a-SiO2 (4.1 OH/nm²), reaction O-H* + SiHCl3 → O-SiCl3* + H2 (first ligand exchange), slab area 1.45 nm² per cell by transition-state theory on HSE06-D3(BJ)//r2SCAN+rVV10 (remark: r2SCAN+rVV10 missed its lab check on barriers; one patch of a glass that a learned potential made) => log10 of the rate of crossing the barrier in s⁻¹ (from the gas at 1 Torr, per free site, 100 °C) -7.3, log10 of the rate of crossing the barrier in s⁻¹ (from the gas at 1 Torr, per free site, 200 °C) -5.6, log10 of the rate of crossing the barrier in s⁻¹ (from the gas at 1 Torr, per free site, 300 °C) -4.5, log10 of the rate of crossing the barrier in s⁻¹ (from the gas at 1 Torr, per free site, 400 °C) -3.8, log10 of the rate constant of crossing the barrier in s⁻¹ (from the adsorbed state, 100 °C) -6.0, log10 of the rate constant of crossing the barrier in s⁻¹ (from the adsorbed state, 200 °C) -2.3
bare α-MoO3(010), ligand transfer O* + BBr3 → O-BBr2* + Br*, which hands Br to a top Mo atom (originally bonded to 6 O), 1.29 nm² cell by transition-state theory on r2SCAN+rVV10 (remark: not checked against measurements; a higher saddle may lie on the way; the saddle covers only a later part of the step; the slab may be too thin) => log10 of the rate of crossing the barrier in s⁻¹ (from the gas at 1 Torr, per free site, 150 °C) -1.6, log10 of the rate of crossing the barrier in s⁻¹ (from the gas at 1 Torr, per free site, 250 °C) -1.3, log10 of the rate of crossing the barrier in s⁻¹ (from the gas at 1 Torr, per free site, 350 °C) -1.0
hydroxylated β-Ga2O3(010) surface (5.8 terminal OH nm⁻², 5.8 bridging OH nm⁻²), reaction O-GaMe2* + N2O → O-GaMe(OMe)* + N2 (oxidant's insertion; following O-H* + GaMe3 → O-GaMe2* + CH4; the grafted Ga is bonded to one O and one OH of the surface), periodic surface cell, 1.37 nm² by transition-state theory on r2SCAN+rVV10 (remark: not checked against measurements) => log10 of the rate of crossing the barrier in s⁻¹ (from the gas at 1 Torr, per free site, 100 °C) -20.1, log10 of the rate of crossing the barrier in s⁻¹ (from the gas at 1 Torr, per free site, 200 °C) -15.1, log10 of the rate of crossing the barrier in s⁻¹ (from the gas at 1 Torr, per free site, 300 °C) -11.9, log10 of the rate of crossing the barrier in s⁻¹ (from the gas at 1 Torr, per free site, 400 °C) -9.6, log10 of the rate constant of crossing the barrier in s⁻¹ (from the adsorbed state, 100 °C) -15.1, log10 of the rate constant of crossing the barrier in s⁻¹ (from the adsorbed state, 200 °C) -9.1
otherwise H-covered Si(001)-2×1 with rebonded SB steps, reaction SiH3CH3(g) → SiH2CH3* + H* (dissociative adsorption) at the two atoms of the upper terrace's last dimer (bare Si and bare Si), 4.73 nm² cell by transition-state theory on HSE06-D3(BJ)//r2SCAN+rVV10 (remark: r2SCAN+rVV10 missed its lab check on barriers) => log10 of the rate of crossing the barrier in s⁻¹ (from the gas at 1 Torr, per free site, 400 °C) 3.1, log10 of the rate of crossing the barrier in s⁻¹ (from the gas at 1 Torr, per free site, 600 °C) 2.8, log10 of the rate of crossing the barrier in s⁻¹ (from the gas at 1 Torr, per free site, 800 °C) 2.7, log10 of the rate of crossing the barrier in s⁻¹ (from the gas at 1 Torr, per free site, 1000 °C) 2.6, log10 of the rate constant of crossing the barrier in s⁻¹ (from the adsorbed state, 400 °C) 10.8, log10 of the rate constant of crossing the barrier in s⁻¹ (from the adsorbed state, 600 °C) 11.1
clean (110) face of GaAs, reaction SiH4(g) → SiH3* + H* (dissociative adsorption; SiH3 goes to the As atom and H to the Ga atom) at two bonded surface atoms (bare Ga and bare As), periodic surface cell, 1.35 nm² by transition-state theory on HSE06-D3(BJ)//r2SCAN+rVV10 (remark: r2SCAN+rVV10 missed its lab check on barriers; a lower path may exist) => log10 of the rate of crossing the barrier in s⁻¹ (from the gas at 1 Torr, per free site, 400 °C) -2.6, log10 of the rate of crossing the barrier in s⁻¹ (from the gas at 1 Torr, per free site, 550 °C) -1.5, log10 of the rate of crossing the barrier in s⁻¹ (from the gas at 1 Torr, per free site, 700 °C) -0.7, log10 of the rate constant of crossing the barrier in s⁻¹ (from the adsorbed state, 400 °C) 3.4, log10 of the rate constant of crossing the barrier in s⁻¹ (from the adsorbed state, 550 °C) 5.0, log10 of the rate constant of crossing the barrier in s⁻¹ (from the adsorbed state, 700 °C) 6.1
bare a-HfO2 slab, etch step *Hf + *OH + HCl(g) → *Hf-Cl + H2O(g) (HCl turning OH into H2O; once the site has reacted with 1 HCl), 1.19 nm^2 surface supercell by transition-state theory on RPBE//r2SCAN+rVV10 (remark: not checked against measurements; a barrierless path may exist; one patch of a glass that a learned potential made; the products lie above the transition state) => log10 of the rate of crossing the barrier in s⁻¹ (from the gas at 1 Torr, per free site, 25 °C) -3.4, log10 of the rate of crossing the barrier in s⁻¹ (from the gas at 1 Torr, per free site, 250 °C) -0.8, log10 of the rate of crossing the barrier in s⁻¹ (from the gas at 1 Torr, per free site, 600 °C) 0.6
β-Si3N4(0001) slab whose surface carries 6.0 F atoms and 6.0 NH species per nm², ligand transfer F* + Al(CH3)3 → CH3* + AlF(CH3)2, which hands CH3 to a top Si atom (originally bonded to 3 N and 1 F), 1.50 nm^2 surface supercell by transition-state theory on r2SCAN+rVV10 (remark: this method missed its lab check on barriers; a higher saddle may lie on the way) => log10 of the rate of crossing the barrier in s⁻¹ (from the gas at 1 Torr, per free site, 150 °C) -11.7, log10 of the rate of crossing the barrier in s⁻¹ (from the gas at 1 Torr, per free site, 250 °C) -9.8, log10 of the rate of crossing the barrier in s⁻¹ (from the gas at 1 Torr, per free site, 350 °C) -8.5, log10 of the rate constant of crossing the barrier in s⁻¹ (from the adsorbed state, 150 °C) -6.7, log10 of the rate constant of crossing the barrier in s⁻¹ (from the adsorbed state, 250 °C) -3.3, log10 of the rate constant of crossing the barrier in s⁻¹ (from the adsorbed state, 350 °C) -1.1
H-covered 4H-SiC(0001) surface with steps one bilayer high, reaction SiH2(g) + H* → SiH3* (insertion in a surface bond) at a surface C atom at a step's edge, periodic surface cell, 2.62 nm² by transition-state theory on RPBE//r2SCAN+rVV10 (remark: not checked against measurements; a barrierless path may exist; a structure isn't fully relaxed) => log10 of the rate of crossing the barrier in s⁻¹ (from the gas at 1 Torr, per free site, 1100 °C) -0.9, log10 of the rate of crossing the barrier in s⁻¹ (from the gas at 1 Torr, per free site, 1350 °C) -0.3, log10 of the rate of crossing the barrier in s⁻¹ (from the gas at 1 Torr, per free site, 1600 °C) 0.2
(100) surface of β-ZrF4 with one ZrF4 unit added, ligand transfer F* + SiHCl(CH3)2 → Cl* + SiHF(CH3)2, which hands Cl to the added Zr atom (originally bonded to 6 F), 1.54 nm^2 surface supercell by transition-state theory on RPBE//r2SCAN+rVV10 (remark: r2SCAN+rVV10 missed its lab check on barriers; a lower path may exist) => log10 of the rate of crossing the barrier in s⁻¹ (from the gas at 1 Torr, per free site, 150 °C) -11.1, log10 of the rate of crossing the barrier in s⁻¹ (from the gas at 1 Torr, per free site, 250 °C) -9.0, log10 of the rate of crossing the barrier in s⁻¹ (from the gas at 1 Torr, per free site, 350 °C) -7.6
fluorinated bixbyite In2O3(111), F areal density 3.4 × 10¹⁴ cm⁻², ligand transfer F* + HCl → Cl* + HF, which hands Cl to a top In atom (originally bonded to 3 O and 3 F), 1.78 nm^2 surface supercell by transition-state theory on ωB97M-V//r2SCAN+rVV10 (remark: r2SCAN+rVV10 missed its lab check on barriers; a barrierless path may exist) => log10 of the rate of crossing the barrier in s⁻¹ (from the gas at 1 Torr, per free site, 150 °C) -0.3, log10 of the rate of crossing the barrier in s⁻¹ (from the gas at 1 Torr, per free site, 250 °C) 0.2, log10 of the rate of crossing the barrier in s⁻¹ (from the gas at 1 Torr, per free site, 350 °C) 0.6, log10 of the rate constant of crossing the barrier in s⁻¹ (from the adsorbed state, 150 °C) 6.8, log10 of the rate constant of crossing the barrier in s⁻¹ (from the adsorbed state, 250 °C) 7.7
YF3(010), ligand transfer F* + SiHCl(CH3)2 → Cl* + SiHF(CH3)2, which hands Cl to a top Y atom (originally bonded to 8 F), 1.66 nm² cell by transition-state theory on rev-vdW-DF2//r2SCAN+rVV10 (remark: r2SCAN+rVV10 missed its lab check on barriers) => log10 of the rate of crossing the barrier in s⁻¹ (from the gas at 1 Torr, per free site, 150 °C) -4.0, log10 of the rate of crossing the barrier in s⁻¹ (from the gas at 1 Torr, per free site, 250 °C) -3.2, log10 of the rate of crossing the barrier in s⁻¹ (from the gas at 1 Torr, per free site, 350 °C) -2.6, log10 of the rate constant of crossing the barrier in s⁻¹ (from the adsorbed state, 150 °C) 3.0, log10 of the rate constant of crossing the barrier in s⁻¹ (from the adsorbed state, 250 °C) 4.7, log10 of the rate constant of crossing the barrier in s⁻¹ (from the adsorbed state, 350 °C) 5.9
clean Si(001)-(2×1) surface, reaction Si3H8(g) → SiH(SiH3)2* + H* (dissociative adsorption) at neighbouring atoms of two dimers in one row (bare Ge and bare Ge), periodic surface cell, 2.36 nm² by transition-state theory on HSE06-D3(BJ)//r2SCAN+rVV10 (remark: r2SCAN+rVV10 missed its lab check on barriers; a state with two lone dangling bonds may have a lower, spin-polarized form) => log10 of the rate of crossing the barrier in s⁻¹ (from the gas at 1 Torr, per free site, 400 °C) 3.0, log10 of the rate of crossing the barrier in s⁻¹ (from the gas at 1 Torr, per free site, 600 °C) 2.5, log10 of the rate of crossing the barrier in s⁻¹ (from the gas at 1 Torr, per free site, 800 °C) 2.2, log10 of the rate of crossing the barrier in s⁻¹ (from the gas at 1 Torr, per free site, 1000 °C) 2.1, log10 of the rate constant of crossing the barrier in s⁻¹ (from the adsorbed state, 400 °C) 8.2, log10 of the rate constant of crossing the barrier in s⁻¹ (from the adsorbed state, 600 °C) 9.1
Ge(110) surface with its remaining dangling bonds terminated by H, reaction SiH3CH3(g) → SiH2CH3* + H* (dissociative adsorption) at two bonded surface atoms (bare Ge and bare Ge), periodic surface cell, 1.36 nm² by transition-state theory on RPBE//r2SCAN+rVV10 (remark: r2SCAN+rVV10 missed its lab check on barriers) => log10 of the rate of crossing the barrier in s⁻¹ (from the gas at 1 Torr, per free site, 300 °C) -7.7, log10 of the rate of crossing the barrier in s⁻¹ (from the gas at 1 Torr, per free site, 400 °C) -6.3, log10 of the rate of crossing the barrier in s⁻¹ (from the gas at 1 Torr, per free site, 500 °C) -5.2
clean GaN(0001)-(2×2) with Ga adatoms, reaction C3H8(g) → CH(CH3)2* + H* (dissociative adsorption; CH(CH3)2 goes to the Ga rest atom and H to the Ga adatom) at an adatom and the nearest rest atom (bare Ga and bare Ga), periodic surface cell, 1.05 nm² by transition-state theory on RPBE//r2SCAN+rVV10 (remark: r2SCAN+rVV10 missed its lab check on barriers) => log10 of the rate of crossing the barrier in s⁻¹ (from the gas at 1 Torr, per free site, 700 °C) -9.2, log10 of the rate of crossing the barrier in s⁻¹ (from the gas at 1 Torr, per free site, 900 °C) -7.2, log10 of the rate of crossing the barrier in s⁻¹ (from the gas at 1 Torr, per free site, 1100 °C) -5.7